DFT results

polar o-phase (Pca21) Hf0.5Zr0.5O2 (101) film with 8 layers of metal ions and vacuum on both sides, polar axis c, Hf and Zr in alternate planes, with 1 HCl taken up on each face per 37 Å² cell
functional: PBEsol on r2SCAN+rVV10 geometries
remark: not checked against measurements
parent-crystal ΔE vs. bulk monoclinic (P21/c): 55.2 meV per cation

(2×1)-reconstructed Si0.5Ge0.5(100) with each dimer atom capped by a single H, reacted GaCl3 (inserted into a surface Ge-Si bond), coverage 0.82 per nm²
functional: r2SCAN on r2SCAN+rVV10 geometries
remark: one random arrangement of the alloy; other products may be lower
ΔVL on adsorption with respect to the adsorbate-free substrate: 0.91 eV

titanium disilicide (TiSi2) in Cmcm, no. 63, Br interstitial migration, at rest Br takes a site of Si and pushes that atom out, in the fastest direction, along [001], under 1 bar each of HBr and H2, as if the solution stayed dilute and no compound formed
functional: r2SCAN+rVV10 + harmonic transition-state theory on rescaled r2SCAN geometries and vibrations
remark: not checked against measurements; the lowest interstitial has a host atom off its site, which may take a high barrier to reach; the small cell strains the saddle, raising its energy; one hop wasn't confirmed by a DFT saddle, so a barrier may be higher; a lower path may have been missed; reaching this path from the most stable site may cost more
base-10 logarithm of the permeability in atoms per meter per second at 100 °C: -110.0
base-10 logarithm of the permeability in atoms per meter per second at 400 °C: -53.4
base-10 logarithm of the permeability in atoms per meter per second at 800 °C: -27.0

O vacancy with added 2 H near the interface of HfO2/SiO2 on Si(001) (model 2), 0.0 Å into the Si from interface 1, the upper (001) face of Si against SiO2
functional: HSE06
remark: one site in one model
integrated spin density in charge state 0: 0.00 μ_B

amorphous indium gallium zinc oxide with an atomic ratio of In:Ga:Zn = 2:3:1, O atom (bonded to 1 In and 2 Ga; 3.23 Å from the defect) at interstitial H (charge +1; as a hydroxyl; nearest metals Ga at 2.3 Å, Ga at 2.6 Å, In at 2.6 Å, In at 3.0 Å and Ga at 3.0 Å)
functional: r2SCAN
remark: such values missed their lab check; a learned potential made the glass
¹⁷O C_Q: 4.16 MHz
EFG asymmetry parameter η: 0.58

gaseous Te(NHMe)(NEtMe), name: (ethylmethylamido)(methylamido)tellurium
functional: ωB97M-V//ωB97X-D3(BJ)
Te-centred 5p character of the orbital holding the additional electron in the structurally relaxed anion: 49 %
N-centred 2p character of the orbital holding the additional electron in the structurally relaxed anion: 36 %
H-centred 1s character of the orbital holding the additional electron in the structurally relaxed anion: 5 %
fraction of the relaxed anion's excess-electron orbital outside the occupied free-atom shells: 4 %
root-mean-square (RMS) radius of the orbital occupied by the extra electron in the geometry-optimized anion: 2.2 angstrom

O vacancy near the o-Hf0.5Zr0.5O2(100)/a-Al2O3 interface, 2.3 Å into the amorphous Al2O3 from interface 1, at a site bonded to 3 Al
functional: HISS
remark: one site in one model; a metastable level in HSE06; the same calculation in HSE06 missed its lab check
trap level E_t(+1/0) referenced to E_V of orthorhombic Hf0.5Zr0.5O2: 4.33 eV

cubic indium phosphide in F-43m, no. 216, substitutional Fe impurity at the In site, in its lowest form at each charge
functional: DD-r2SCAN
defect relaxation volume for q = 0: -12.3 Å³
dE_f/dε for biaxial strain in the (001) plane, tension positive, q = 0: 50 meV/%
dE_f/dε (uniaxial stress ∥ [110], tensile ε > 0, q = 0): 25 meV/%

S_O near the interface of monolayer MoS2 capped with amorphous HfO2, 0.9 Å into the amorphous HfO2 from interface 2, at a site bonded to 3 Hf
functional: HSE06+D3(BJ)
remark: one site in one model; a nearby site is lower; a lower state of another sort isn't counted; includes a wider rearrangement of the stack; not converged with the cell's size; an unsure charge correction; this method missed its lab check
Fermi level at the +6/+2 charge-state crossover, relative to the monolayer MoS2 VBM: 1.48 eV
(+6/+2) defect level below E_C of 1L MoS2: 0.64 eV
thermodynamic charge-state transition energy (+6/+2) measured from the valence band top of amorphous HfO2: 2.39 eV
thermodynamic transition level (+6/+2), energy below the conduction band minimum of amorphous HfO2: 3.17 eV

SiO2-capped Si0.5Ge0.5(001) pseudomorphically strained to silicon, O atom (bonded to 2 Si at 1.64 to 1.65 Å with an angle of 134°; 2.5 Å from the defect's centre; 2.1 Å into the amorphous SiO2 from the interface) at an O vacancy (charge 0; 0.7 Å into the amorphous SiO2 from the interface) in a stack
functional: HSE06 ΔSCF
remark: atoms' shifts narrowly missed their lab check; one small model of the interface; the alloy is an ordered stand-in
change in the same atom's O 1s binding energy on introducing the defect: -0.40 eV

amorphous indium gallium zinc oxide with an atomic ratio of In:Ga:Zn = 1:3:2, Ga atom (bonded to 4 O at 1.87 to 1.92 Å), defect-free, quenched sample 8
functional: HSE06 on r2SCAN geometries
remark: such values missed their lab check; a learned potential made the glass
NQCC C_Q for Ga-71: 41.3 MHz

cubic diamond (carbon), Os substitutional, charge +1, spin 1/2, about D2d symmetry, nucleus: Os with 12 C at 1.83 to 2.59 Å, part of the defect and with the most spin
functional: HSE06
remark: transition-metal guests' couplings missed their lab check; much of the isotropic part may be the PAW potential's error; the PAW potential made test molecules' isotropic parts too large; the orbital term is left out, and may be large; the isotropic part lacks core polarization; in a test radical the isotropic part was over 25% off the all-electron value
isotropic hyperfine interaction constant for the osmium-189 nucleus: -156 MHz

vanadium nitride (VN) in Fm-3m, no. 225, in tension along [100], other stresses relaxed
functional: r2SCAN
remark: this method missed its lab check; in r2SCAN the structure is unstable, or nearly so, even before it's strained; run without spin, though a magnetic state lies lower at the highest stress; earlier instabilities weren't tested
ideal tensile strength (first maximum of the true stress): 33.2 GPa
normalised ideal strength σ_id/E: 0.058

α-Al2O3 in R-3c, Ta on Al's site, charge 0, spin 1, about C3 symmetry, nucleus: Al with 6 O at 1.84 to 2.00 Å, 3.5 Å from the atom with the most spin, mean of 3 alike
functional: PBEsol on HSE06 geometries
²⁷Al C_Q: -4.86 MHz
Voronoi spin population of the atom: 0.005 electrons

tetragonal (P42/nmc) ZrO2 with Se on 3.12% of the anion sites, stress-free, Zr32O62Se2 cell
functional: r2SCAN+rVV10
remark: the tetragonal cell is distorted, and is tetragonal only on average
crystallographic density: 6.023 g/cm³

Cl/Au(100) with 0.7 Cl atoms nm⁻² adsorbed on the originally clean surface, reaction Cl(g) → Cl(surface), 1.34 nm² cell
functional: RPBE//r2SCAN+rVV10
remark: r2SCAN+rVV10 missed its lab check
mean ΔE_rxn from zero up to this coverage: -2.18 eV